Simulation summary

orthorhombic PdPt₂Pb₇ (No. 42) by r2SCAN meta-GGA -> density of states within about 0.4 eV of the Fermi energy 0.473 states/eV per atom
cubic Co₂SiGe₃ (No. 224) by PET-OMat-S (machine-learned potential) -> compression modulus 127 GPa
(112̄0)-oriented rhombohedral InAl₃As₂Sb₂ surface (No. 160), 4.3 Å film by r2SCAN meta-GGA -> ionization potential (IP) 5.51 eV
monoclinic Cd₅STe₄ (No. 8), neutral H in an interstitial position, 30-atom cell, from the pure elements by DFT-LDA (remark: doubtful: it includes the strain energy of another functional's geometry) -> E_f 0.98 eV
trigonal TaNbN₂ (No. 164), neutral N vacancy defect, 36-atom cell, from the pure elements by MACE-MPA-0 (machine-learned potential) -> E_f 2.68 eV
Co3GaAl2 (P4/mmm), (110) surface, 6.0 Å film by HSE06 hybrid DFT -> calculated bandgap energy 0.00 eV
Cs₂NaTiCl₆, (110) surface slab, about 11 Å thick, with F for the outermost Cl by r2SCAN meta-GGA -> CBM depth below vacuum 3.48 eV
PtZn3, (100) film, about 8 Å thick by HISS (remark: doubtful) -> density of states within about 0.2 eV of the Fermi energy 0.191 states/eV per atom
(100)-oriented orthorhombic MgGaNO surface (No. 29), 8.4 Å film by HISS -> calculated bandgap energy 3.52 eV
orthorhombic La₃NbO₇ (No. 63), Ir substitutional on Nb, 1 in 4 by HSE06 hybrid DFT -> unit-cell parameter a 11.11 Å, unit-cell parameter b 7.616 Å, lattice parameter c 7.735 Å, average bond length at the dopant site (6 nearest neighbors) 1.964 Å, lattice volume change on a per-atom basis -0.130 %
triclinic In₂Al₂PSb₃ (No. 1), Te substitutional on Sb (site 1 of 3), 1 in 12 by GGA-PBEsol -> substitution energy E_sub 0.21 eV
(112̄0)-oriented hexagonal Au₂CuSn₃ surface (No. 182), 7.4 Å film by r2SCAN+D3(BJ) -> work function Φ 4.36 eV
monoclinic Fe₂Ir₃RhPt₃ (No. 8) by GGA-PBEsol (remark: not the ground state) -> calculated density 18.43 g/cm^3, mean nearest-neighbour distance 2.642 Å, unit-cell parameter a 8.450 Å, unit-cell parameter b 3.831 Å, lattice parameter c 8.053 Å, β (conventional cell) 107.9 degrees
Cd5Se3Te2 (R3m), (010) surface, 8.8 Å film by HSE06 hybrid DFT -> specific surface energy 0.24 J/m2
orthorhombic In₂Al₂P₃As (No. 35), neutral As vacancy defect, 32-atom cell, from the pure elements by PET-OMat-S (machine-learned potential) -> E_f 2.54 eV
tetragonal TiMoCo₃Pt₃ (No. 115) by MACE-MPA-0 (machine-learned potential) -> average volume per atom 13.8 Å³/atom
orthorhombic HfRhAs (No. 62) by r2SCAN+SOC (remark: doubtful: it includes the strain energy of another functional's geometry) -> formation energy -1.06 eV atom⁻¹
HfRuGa (P-62m) by r2SCAN meta-GGA -> density of states within about 0.2 eV of the Fermi energy 0.263 states/eV per atom
monoclinic Tb₃Y₂Ru₂O₁₂ (No. 12) by SevenNet-l3i5 (machine-learned potential) -> VRH shear modulus G 60.55 GPa, E_Hill 161.1 GPa, highest Γ-point phonon frequency of the simulation cell 738.8 1/cm, Poisson's ratio νH in the Hill approximation 0.331, longitudinal wave speed cL in a polycrystal 5.916 km/s, transverse sound velocity vt of the polycrystalline aggregate 2.977 km/s
ScSb₃Se₄Te₂, Cd substitutional on Sb (site 3 of 3) in a sheet, 1 in 6 by r2SCAN meta-GGA -> unit-cell parameter a 4.030 Å, unit-cell parameter b 7.098 Å, vertical distance between the top and bottom atoms 6.902 Å, average bond length at the dopant site (6 nearest neighbors) 2.973 Å, change in the in-plane area per atom -1.753 %
rhombohedral In₂Al₂BAs₅ (No. 160), neutral In vacancy defect (site 1 of 2), 40-atom cell by GGA-PBEsol (remark: doubtful: the moment doesn't fit the electron count, so bands are partly filled on this k-mesh) -> total spin magnetic moment of the cell 0.557 μ_B, maximum local spin moment 0.081 μ_B
tetragonal Zr₃GeO₈ (No. 121), La substitutional on Zr (4-fold site), 1 in 6 by r2SCAN meta-GGA (remark: doubtful) -> substitution energy E_sub 3.27 eV
(010)-oriented orthorhombic LaCo₂Zn₅ surface (No. 71), 10.8 Å film by DFT-LDA (remark: doubtful: it includes the strain energy of another functional's geometry) -> specific surface energy 1.46 J/m2
(101̄0)-oriented rhombohedral Bi₂SbTe surface (No. 166), 8.0 Å film by HSE06 hybrid DFT (remark: doubtful) -> density of states within about 0.2 eV of the Fermi energy 0.374 states/eV per atom